Calculated properties

Sr6PtTi5O18 [P-3] by r²SCAN => E_form -3.17 eV/atom
V2Re [I4/mmm] by r²SCAN => ρ 11.77 g/cm^3, formation energy with respect to competing phases -10 meV per atom, cohesive energy 5.95 eV/atom, DOS at the Fermi level 0.44 per eV per atom
triclinic Na₁₈MnV₅Cl₃₆ [P1̄] by HSE06 (remark: the magnetic order is undecided) => magnetization M 0.23 μB/atom
hexagonal Y₇HfB₁₆ [P6/mmm], Hf at infinite dilution by r²SCAN => dopant solution energy -0.97 eV, dopant ΔH_sol at saturation 0.51 eV, dopant relaxation volume -7.6 Å^3, vacancy–solute binding energy Eb -0.35 eV